Calculated properties

PBEsol predicts that hexagonal NaAlAsH in P6$_{3}$mc, no. 186 has a lowest ω$_{opt}$(Γ) (< 0 if imaginary) of 58.21 cm^-1, an orientationally averaged electronic relative permittivity ε$_{r}$,∞ of 6.726, a static refractive index n(0) averaged over directions of 2.594 and an optical anisotropy Δn (n$_{e}$ − n$_{o}$) of -0.505.
optB86b-vdW predicts that Ta6Te3S in Amm2 (remark: doubtful) has a DOS within ~0.2 eV of E$_{F}$ of 0.610 states/eV per atom.
r2SCAN predicts that trigonal ordered Mg$_{0.75}$Zn$_{0.25}$O in P3m1, no. 156 (-0.75% isotropic strain within the (0001) plane) has a unit-cell edge length a of 3.215 angstrom, a c-axis lattice parameter of 10.47 angstrom, a mass per unit volume of 3.584 g/cc, a mean nearest-neighbor separation of 1.964 angstrom, a smallest first-neighbour distance of oxygen of 1.954 angstrom and a largest O–ligand distance in the first coordination shell of 1.980 angstrom.
OFR2 predicts that orthorhombic ordered YP$_{0.75}$Sb$_{0.25}$ in Cmmm, no. 65 has a V/N of 23.9 A^3/atom.
PBEsol predicts that orthorhombic Ba$_{2}$MgCd$_{3}$Sb$_{4}$ in C222, no. 21 has a polycrystalline longitudinal sound velocity of 3.094 km s⁻¹, an isotropic aggregate V$_{S}$ of 1.571 km s⁻¹ and a Debye temperature (elastic) of 169.5 K.
r2SCAN+rVV10 predicts that monoclinic HfSnSSe$_{3}$ in Cm, no. 8 has a calculated VBM–CBM gap of 0.91 eV.
PBEsol gives tetragonal AsNO in P$\bar{4}$, no. 81 a V/N of 15.1 A^3/atom.
LDA gives LiAlSnPbO6 in R3 a calculated VBM–CBM gap of 1.32 eV.
HSE06 predicts that tetragonal TaV$_{3}$Rh$_{4}$ in I4/mmm, no. 139 has a DOS within ~0.4 eV of E$_{F}$ of 0.786 states/eV per atom, a maximum phonon frequency at Γ (simulation cell) of 265.5 cm^-1 and a ΔE$_{mix}$ vs. P4/mmm VRh and P4/mmm TaRh of 6.389 meV per atom.
N12 gives MoRh6Ga in P4/mmm a formation energy per atom of -0.35 eV per atom.
r2SCAN+rVV10 gives α-Sr$_{2}$VO$_{4}$ (+3% isotropic strain within the (001) plane) a DOS within ~0.2 eV of E$_{F}$ of 0.467 states/eV per atom, a spin polarisation near the Fermi level of 99.85 % and a maximum site-projected spin moment of 0.993 Bohr magnetons.
r2SCAN predicts that ZnHfN2 in I-42d (+2.4% biaxial strain in the (001) plane) (remark: without LO-TO splitting) has a highest phonon wavenumber at q = 0 (without LO–TO splitting) of 740 cm^-1.
r2SCAN0 gives rhombohedral CdGaSbSe in R3m, no. 160 (-3% isotropic strain within the (0001) plane) a calculated VBM–CBM gap of 1.63 eV.
OFR2 gives SrAuGa3 in I4mm a formation energy per atom of -0.56 eV per atom.
SCAN+rVV10 gives VS2 in R3m (-1.2% uniaxial strain along [1-100]) a DOS within ~0.2 eV of E$_{F}$ of 0.217 states/eV per atom, a ⟨v$_{F}$⟩ of 1.477 10⁵ m/s, a spin polarisation near the Fermi level of -72.27 % and a maximum site-projected spin moment of 0.991 Bohr magnetons.
PBEsol gives tetragonal HfNb$_{2}$O$_{4}$ in I4$_{1}$/amd, no. 141 (remark: without LO-TO splitting) a highest phonon wavenumber at q = 0 (without LO–TO splitting) of 671 cm^-1.
HSE06 gives monoclinic K$_{3}$In$_{2}$I$_{5}$ in C2/m, no. 12 a calculated smallest direct gap of 3.166 eV.
PBEsol+DMFT predicts that cubic Fe$_{2}$Co in Fd$\bar{3}$m, no. 227 (fixed Fe$_{2}$Pd cell) has a highest long-lived on-site d-electron moment in the paramagnetic (PM) phase of 1.738 Bohr magnetons and a largest instantaneous d-shell magnetic moment of 2.335 Bohr magnetons.
HSE12s predicts that cubic LiYPdSn in F$\bar{4}$3m, no. 216 has a calculated VBM–CBM gap of 0.32 eV.
rVV10 predicts that Kr in Pm-3n (at 1.5 GPa) has a calculated smallest direct gap of 6.468 eV. Experiment gives Kr (solid, Fm-3m) at ambient pressure a band gap of 11.7 eV.
HSE06 predicts that tetragonal Sr$_{4}$Sb$_{2}$O in I4mm, no. 107 (+2% strain along the [001] axis, no transverse cell relaxation) has a calculated VBM–CBM gap of 1.58 eV.
r2SCAN gives monoclinic Ti$_{10}$PbSi in C2/m, no. 12 a calculated VBM–CBM gap of 0.00 eV.
MACE-MPA-0 (machine-learned potential) gives tetragonal K$_{2}$Na$_{2}$OSe in P4mm, no. 99 a maximum phonon frequency at Γ (simulation cell) of 266.7 cm^-1.
r2SCAN gives CsRbHfCl2I4 in Cm (remark: doubtful) an electron effective mass m* of 1.56 m_0.
PBEsol predicts that MgCdSi2P4 in I-4 has a lowest ω$_{opt}$(Γ) (< 0 if imaginary) of 82.49 cm^-1, an orientationally averaged electronic relative permittivity ε$_{r}$,∞ of 9.947, a mean κ$_{lat}$ (T = 300 K) of 11.22 W/mK, a lattice thermal conductivity perpendicular to the c axis at 300 K of 11.56 W/mK, a c-axis lattice thermal conductivity at 300 K of 10.54 W/mK and a direction-averaged lattice contribution to the thermal conductivity at 300 K with every element isotopically pure of 11.53 W/mK.
PBEsol predicts that Sn6S5Se in P-3m1 has an elastic constant C$_{44}$ of 51.99 GPa, a Poisson's ratio ν$_{H}$ in the Hill approximation of 0.270, a polycrystalline longitudinal sound velocity of 4.371 km s⁻¹, an isotropic aggregate V$_{S}$ of 2.453 km s⁻¹ and a Debye temperature (elastic) of 281.6 K.
optB88-vdW predicts that tetragonal TaVCrRu in P4mm, no. 99 has a V/N of 14.1 A^3/atom.
r2SCAN+D4+SOC gives Mg2Hg2STe3 in Pmm2 an orientationally averaged effective hole mass (harmonic average) of 0.207 m_0.
HSE06 gives rhombohedral MoPd$_{2}$ in R$\bar{3}$m, no. 166 a V/N of 14.9 A^3/atom.
vdW-DF-C09 gives monoclinic Ag$_{2}$CdGeSeTe$_{3}$ in Cm, no. 8 (ε_[100] = +1%, uniaxial) a V/N of 30.7 A^3/atom.
TASK gives triclinic HgGaAlTeS$_{2}$Se in P1, no. 1 (remark: doubtful) an orientationally averaged effective hole mass (harmonic average) of 0.484 m_0.
PET-OMat-S (machine-learned potential) predicts that hexagonal WRh$_{3}$ in P6$_{3}$/mmc, no. 194 has a lowest ω$_{opt}$(Γ) (< 0 if imaginary) of 97.08 cm^-1.